Calculated properties

| Crystal | Symmetry | System | Functional | Result |
|---|---|---|---|---|
| TiNb3W3Al | R3 | +1.5% uniaxial strain along [11-20], other dimensions held | DFT-HSE06 | density of states within about 0.2 eV of the Fermi level 0.399 states/eV per atom; energy relative to the unstrained cell 4.125 meV/atom; uniaxial stress, positive in tension 5.271 GPa |
| orthorhombic Pd2Co | Immm, No. 71 | - | DFT-PBEsol | density of states within about 0.2 eV of the Fermi level 0.957 states/eV per atom; mean Fermi velocity 3.278 10⁵ m/s; spin polarisation near the Fermi level -71.49 %; shear modulus (Hill average) 85.24 GPa; Young's modulus (Hill average) 225.1 GPa; largest spin moment on one atom 2.014 μB |
| Pd3In4 | C2/m | - | DFT-PBEsol | density of states within about 0.2 eV of the Fermi level 0.381 states/eV per atom |
| orthorhombic YGeSi | Cmcm, No. 63 | - | HISS | density of states within about 0.2 eV of the Fermi level 0.325 states/eV per atom |
| monoclinic Mo2TiHfN2 | Pm, No. 6 | - | LAK | density of states within about 0.2 eV of the Fermi level 0.417 states/eV per atom |
| monoclinic AlCoFe2Sc2 | C2/m, No. 12 | - | DFT-r2SCAN | density of states within about 0.2 eV of the Fermi level 0.609 states/eV per atom; spin polarisation near the Fermi level -5.53 %; largest spin moment on one atom 2.203 μB |
| Au | - | (111) in-plane biaxial strain of +0.75% | rSCAN | density of states within about 0.2 eV of the Fermi level 0.271 states/eV per atom; mean Fermi velocity 14.31 10⁵ m/s; mean in-plane stress, positive in tension 0.580 GPa |
| tetragonal Sc4BSb2 | I4/mmm, No. 139 | (100) in-plane biaxial strain of -3% | DFT (LDA) | density of states within about 0.2 eV of the Fermi level 0.652 states/eV per atom |
| MAX-phase GaMo2C | - | - | MS0 | density of states within about 0.2 eV of the Fermi level 0.528 states/eV per atom |
| tetragonal AlV2 | I4/mmm, No. 139 | - | DFT-r2SCAN | density of states within about 0.2 eV of the Fermi level 0.831 states/eV per atom; mean Fermi velocity 3.020 10⁵ m/s; shear modulus (Hill average) 98.03 GPa; Young's modulus (Hill average) 244.4 GPa; elastic constant C11 254.1 GPa; elastic constant C12 141.2 GPa |
| tetragonal BiNi6Ti | P4/mmm, No. 123 | - | TPSS | density of states within about 0.2 eV of the Fermi level 0.535 states/eV per atom |
| SrCrF6 | R-3m | - | vdW-DF2 | density of states within about 0.2 eV of the Fermi level 0.722 states/eV per atom; spin polarisation near the Fermi level 100 %; largest spin moment on one atom 1.919 μB |
| rhombohedral GaZnAg2Y4 | R-3m, No. 166 | - | r2SCAN+rVV10 | density of states within about 0.2 eV of the Fermi level 0.640 states/eV per atom |
| NiAs-type SnIr | - | (11-20) in-plane biaxial strain of -0.75% | BEEF-vdW | density of states within about 0.2 eV of the Fermi level 0.418 states/eV per atom; mean Fermi velocity 7.304 10⁵ m/s; energy relative to the unstrained cell 1.485 meV/atom; mean in-plane stress, positive in tension -1.465 GPa |
| orthorhombic Hf5Si | Cmmm, No. 65 | at 5 GPa | DFT (LDA) | density of states within about 0.2 eV of the Fermi level 0.937 states/eV per atom |
| Heusler TiRu2Ga | Fm-3m | - | vdW-DF-cx | density of states within about 0.2 eV of the Fermi level 0.872 states/eV per atom; mean Fermi velocity 3.383 10⁵ m/s |